| compound | system | functional | remark | transition level above valence band of orthorhombic Hf0.5Zr0.5O2 (0/-2) [eV] |
|---|---|---|---|---|
| interstitial O near the interface of orthorhombic Hf0.5Zr0.5O2(100) on amorphous SiO2 | 5.6 Å into the orthorhombic Hf0.5Zr0.5O2 from interface 2, bonded to 2 Hf + 1 O at charge 0, bonded to 2 Hf + 1 Zr at charge -2 | HISS | one site in one model; the same calculation in HSE06 missed its lab check | 2.91 |